Task: estimate the DFT (PBEsol) result for hexagonal BeKP (space group P-6m2).
Answer: calculated lowest direct band-gap energy E_dir 1.258 eV

Task: estimate the PET-OMat-S (machine-learned potential) result for monoclinic SnNi5 (space group C2/m).
Answer: mean atomic volume 12 Å³ per atom

Task: estimate the HSE06 hybrid DFT result for cubic SnCd4SiO8 (space group F-43m).
Answer: calculated lowest direct band-gap energy E_dir 2.217 eV

Q: What does PBEsol+D3(BJ) give for CO2 (space group R-3m) (at 1.5 GPa)?
A: The calculated lowest direct band-gap energy E_dir is 7.006 eV.

Task: estimate the MACE-MPA-0+D3(BJ) (machine-learned potential) result for SnPbTi2O6 (space group P4mm).
Answer: shear modulus (VRH average) 27.20 GPa, Hill Young's modulus EH 71.03 GPa, elastic stiffness coefficient c11 158.8 GPa, elastic stiffness coefficient c12 71.89 GPa, elastic stiffness coefficient c13 39.41 GPa and elastic stiffness coefficient c33 48.64 GPa

Task: estimate the DFT (PBEsol) result for HfTiPd2W2 (space group Imm2) (+0.75% uniaxial strain along [010]).
Answer: frequency of the lowest Γ-point optical mode (negative values denote imaginary frequencies) -35.80 1/cm

Q: What does DFT (PBEsol) give for rhombohedral Mg4OTe3 (space group R3m)?
A: The E_form is -1.0 eV atom⁻¹.

Task: estimate the HSE06 hybrid DFT result for Ga4AlP2As3 (space group R3m) (-3% biaxial strain in the (0001) plane).
Answer: cell parameter a 3.838 Å, c lattice constant 49.16 Å, calculated density 4.707 g cm⁻³, ⟨dNN⟩ 2.372 Å, distance from phosphorus to the closest atom in its first coordination shell 2.354 Å and longest P–X distance (X = first-shell neighbor) 2.367 Å

Q: What does HISS give for TiTaCu (space group P4/nmm) (at 6 GPa)?
A: The calculated VBM–CBM gap is 0.0 eV.

Task: estimate the SG4 result for VSe4 (space group P4/mcc) (on the lattice of NbSe4).
Answer: calculated VBM–CBM gap 0.0 eV

Q: What does DFT-LDA give for tetragonal Zr2Sc8CdMg (space group I4/mmm)?
A: The calculated VBM–CBM gap is 0.0 eV.

Task: estimate the HSE06 hybrid DFT result for tetragonal YSc2Ba (space group P4/mmm).
Answer: calculated VBM–CBM gap 0.0 eV

Task: estimate the r2SCAN meta-GGA result for rhombohedral cadmium hafnate (space group R3c).
Answer: mean atomic volume 13 Å³ per atom

Task: estimate the PET-OMat-S (machine-learned potential) result for monoclinic Ga2S2Se (space group Cc).
Answer: frequency of the lowest Γ-point optical mode (negative values denote imaginary frequencies) 56.39 1/cm

Task: estimate the SCAN+rVV10 result for cubic platinum (space group Fm-3m) (uniaxial strain ∥ [111]: +3%).
Answer: product of resistivity and electron mean free path in the ab plane 3.415 10⁻¹⁶ Ω m², ρ0λ along c 4.098 10⁻¹⁶ Ω m², energy relative to the unstrained structure 4.382 meV atom⁻¹ and uniaxial stress (+ tensile, − compressive) 3.959 GPa

Task: estimate the PBEsol+DMFT result for tetragonal AlCo2Ta (space group P4/mmm).
Answer: largest lasting magnetic moment of any d shell in the paramagnetic regime 0.152 μ_B, instantaneous d-shell moment (maximum over sites) 1.397 μ_B and QP mass enhancement 1.270

Task: estimate the r2SCAN meta-GGA result for hexagonal MgCa3 (space group P-6m2).
Answer: mean atomic volume 38 Å³ per atom

Task: estimate the evGW@r2SCAN result for CsH2I (space group Pmmn).
Answer: calculated lowest direct band-gap energy E_dir 7.988 eV

Q: What does vdW-DF-cx give for rhombohedral AlZn3Ag2 (space group R-3m)?
A: The mean atomic volume is 15 Å³ per atom.

Task: estimate the r2SCAN meta-GGA result for tetragonal CoTi2 (space group I4/mmm) (4 GPa) (remark: without LO-TO splitting).
Answer: ω_max(Γ) 354 1/cm

Q: What does B3PW91 give for orthorhombic calcium chloride (space group Pnnm)?
A: The calculated VBM–CBM gap is 7.4 eV.
In the lab, it shows a band gap of 10.5 eV (single crystal, XPS and quantum yield).

Q: What does DFT-LDA give for tetragonal HgBaF4 (space group P4/mmm)?
A: The mean atomic volume is 16 Å³ per atom.

Task: estimate the HSE06 hybrid DFT result for Rb2ZrBr5I (space group I4mm).
Answer: mean atomic volume 38 Å³ per atom

Task: estimate the HISS+SOC result for Ge5S4Se (space group R-3m).
Answer: calculated VBM–CBM gap 0.3 eV